DFT results

Calculations on a Zn atom (bonded to 4 O at 1.92 to 2.09 Å) in amorphous phase of InGaZnO₄ (3 K/ps quench) (undefected host, quenched structure no. 2) with r2SCAN with semicore states (remark: such values missed their lab check; a learned potential made the glass) yield a ⁶⁷Zn quadrupolar coupling constant C_Q of 23.5 MHz.
Calculations on a Zn atom (bonded to 4 O; 2.60 Å from the defect) at interstitial H (charge +1; as a hydroxyl; nearest metals Zn at 2.5 Å, In at 2.6 Å, Zn at 2.6 Å, Zn at 2.6 Å and Zn at 2.6 Å) in In-Zn-O in the amorphous phase (In:Zn at. ratio 1:3) with r2SCAN meta-GGA (remark: such values missed their lab check; a learned potential made the glass) yield a ⁶⁷Zn quadrupolar coupling constant C_Q of 24.0 MHz and an asymmetry parameter η of the electric field gradient tensor of 0.48.
Calculations on a Zn atom (bonded to 4 O at 1.97 to 2.10 Å) in Ga-Zn-O in the amorphous phase (Ga:Zn at. ratio 5:1) (undefected host, quenched structure no. 2) with HSE06 on r2SCAN geometries (remark: such values missed their lab check; a learned potential made the glass) yield a ⁶⁷Zn quadrupolar coupling constant C_Q of 16.9 MHz.